DFT results

Calculations on hexagonal HfOsAs (P-62m) with DFT-r2SCAN yield a bulk modulus B of 224 GPa.